Calculated properties

## Pt₅Cu₇(010) surface [C2/m, no. 12], 12.1 Å thick
HSE results
work function Φ: 4.75 eV